Computed values

DFT-r2SCAN predicts that EuZn2Si2O7 (space group Cmcm) has a ρλ along the worst axis of 723 ×10⁻¹⁶ Ω m². DFT-r2SCAN gives Hf4Ta2Ga3C3 (space group C2/c) a ρλ along the worst axis of 31.7 ×10⁻¹⁶ Ω m². DFT-r2SCAN predicts that FeCo (space group Cmmm, orthorhombic) has a ρλ along the worst axis of 8.90 ×10⁻¹⁶ Ω m² and a transport spin polarization Pt of 68 %. DFT-r2SCAN gives LaYNi2 (space group Amm2, orthorhombic) a ρλ along the worst axis of 20.7 ×10⁻¹⁶ Ω m². DFT-r2SCAN gives ScHf4NbSi4 (space group P4/m, tetragonal) a ρλ along the worst axis of 19.4 ×10⁻¹⁶ Ω m² and a transport spin polarization Pt of 11 %. DFT-r2SCAN gives ordered ZrGa1.5Al1.5 (space group Pmmm, orthorhombic) a ρλ along the worst axis of 11.1 ×10⁻¹⁶ Ω m². DFT-r2SCAN gives Sc2MgPd2 (space group P4/mbm, tetragonal) a ρλ along the worst axis of 23.9 ×10⁻¹⁶ Ω m². DFT-r2SCAN gives Ba3Al5 (space group P63/mmc) a ρλ along the worst axis of 41.9 ×10⁻¹⁶ Ω m². DFT-r2SCAN predicts that ScMg2Cu (space group Cmcm, orthorhombic) has a ρλ along the worst axis of 15.0 ×10⁻¹⁶ Ω m². DFT-r2SCAN gives LaCuGa2 (space group Cmcm, orthorhombic) a ρλ along the worst axis of 32.6 ×10⁻¹⁶ Ω m². DFT-r2SCAN predicts that Ca2ScMn6Si6 (space group I4/mmm) has a ρλ along the worst axis of 64.8 ×10⁻¹⁶ Ω m². DFT-r2SCAN gives HfTa2Ru3 (space group P4/mmm, tetragonal) a ρλ along the worst axis of 13.5 ×10⁻¹⁶ Ω m² and a transport spin polarization Pt of 17 %. DFT-r2SCAN gives Sc5Se6 (space group C2/m, monoclinic) a ρλ along the worst axis of 20.9 ×10⁻¹⁶ Ω m². DFT-r2SCAN gives Ti3Au2In3 (space group P-62m, hexagonal) a ρλ along the worst axis of 22.9 ×10⁻¹⁶ Ω m² and a transport spin polarization Pt of -24 %. r²SCAN+rVV10 gives Ba3GaAs (space group C2/m, monoclinic) a ρλ along the worst axis of 334 ×10⁻¹⁶ Ω m² and a transport spin polarization Pt of 71 %. r²SCAN+rVV10 predicts that Ba8Rh3Pt (space group R-3m, rhombohedral) has a ρλ along the worst axis of 31.4 ×10⁻¹⁶ Ω m².